Calculated properties

## gaseous MnCp(CO)2(NCMe), name: (acetonitrile)dicarbonyl(cyclopentadienyl)manganese
binary-encounter-Bethe (BEB) theory on G0W0 levels//ωB97X-D3(BJ) results
remark: not checked against measurements
electron collisional ionisation rate coefficient in a Maxwellian plasma with kT_e = 2 eV: 1.7e-15 m³/s
electron collisional ionisation rate coefficient in a Maxwellian plasma with kT_e = 3 eV: 9e-15 m³/s
electron collisional ionisation rate coefficient in a Maxwellian plasma with kT_e = 5 eV: 4.5e-14 m³/s
electron collisional ionisation rate coefficient in a Maxwellian plasma with kT_e = 10 eV: 2.1e-13 m³/s

## HfZrO4 in Pc, Cr on Hf's site, net spin 2 μB at charge 0 and 3 μB at charge -1
r2SCAN meta-GGA results
remark: such values missed their lab check
luminescence band width at 0 K for capture of an electron by the defect with charge 0: 0.58 eV

## MoSi2 in P6222, cleavage on the (10-11) plane, C40 structure, a cut that shares one atomic plane's atoms between the two sides, with Si outermost on both sides
r²SCAN+rVV10 on r²SCAN geometries results
remark: not checked against measurements; r2SCAN probably overstates the clean faces' magnetism; treated as a metal, though r2SCAN gives it a small gap
relaxed cleavage energy (sum over both faces, 1×1 cell): 4.86 J m⁻²

## short-circuited W(110)/ZrO2(001)/W(110) capacitor with a polar Pca2_1 film, 8 cation planes thick, bcc W strained to fit the film, abrupt single-domain model, polarization counted from cubic fluorite, with 1/2 O added and 1/2 H added for each outermost cation at its top interface, polarized toward the top interface, planes counted from the interface that the polarization points away from
r²SCAN+rVV10 results
remark: not checked against measurements
avg. cation Bader charge, cation plane no. 1: 2.45 e
avg. cation Bader charge, cation plane no. 2: 2.68 e
avg. cation Bader charge, cation plane no. 3: 2.68 e
avg. cation Bader charge, cation plane no. 4: 2.68 e
avg. cation Bader charge, cation plane no. 5: 2.68 e
avg. cation Bader charge, cation plane no. 6: 2.68 e

## amorphous GeS2, one HCl molecule
transition-state theory on r²SCAN+rVV10 results
remark: not checked against measurements; a learned potential made the glass; for the intact gas, which may also react with the glass; may be too low, as a cell with no path isn't counted; uncertain by an order of magnitude or more; a real film may be far more permeable; in some cells the top is approximate, as no saddle converged
log10 of the permeability coefficient in mol/(m·s·Pa) at infinite dilution and 200 °C, median over 4 simulation cells: -19.4
log10 of the permeability coefficient in mol/(m·s·Pa) at infinite dilution and 400 °C, median over 4 simulation cells: -18.0

## amorphous In-Ga oxide (In:Ga = 1:5), Ga atom (bonded to 4 O; 3.45 Å from the defect) at an O vacancy holding one H (charge -1; as H on metal; the missing O was bonded to 3 Ga; nearest metals Ga at 1.8 Å, Ga at 1.8 Å, Ga at 2.6 Å, Ga at 3.4 Å and Ga at 3.5 Å)
r2SCAN meta-GGA results
remark: not checked against measurements; a learned potential made the glass; metals trap two of the electrons, and in HSE06 such forms are almost never as stable as charge +1; includes a lasting rearrangement of the glass; without the cell's charged background, about 0.2 eV higher per unit of positive charge; with the core hole its sign may differ
Ga 1s binding energy shift without final-state effects, relative to the Ga average in the defect-free film: -0.25 eV
initial-state ΔBE(Ga 1s) vs. the same atom without the defect: -0.23 eV

## elementary step ZrBr4(ads) + SiCl3(ads) → ZrBr3(ads) + SiBrCl3(ads) on Si-terminated ZrSi2(021) (c < a < b axis setting)
optB88-vdW//rev-vdW-DF2 results
remark: the same calculation in rev-vdW-DF2 missed its lab check; close to its periodic image, so may depend on the cell's size; only an estimate, as no saddle converged; further bonds break past the saddle
E_TS − E_IS, with the reactants adsorbed separately as the initial state: 1.31 eV

## first transition state in the aqueous cleavage of the Ge-Ge bond of Ge(GeH3)(OH)F-GeH3 (a cluster model of germanium) by F⁻, 3 further explicit waters, etchant at 1 mol/L, associative path; at this point: Ge-F forms
ωB97M-V/SMD//B3LYP-D4 results
Wiberg bond index (WBI) for the Ge-Ge bond to the departing group: 0.92
q_IAO(central Ge): 0.99 e
IAO atomic charge on the departing Ge atom: 0.25 e
WBI of the forming Ge–F bond: 0.04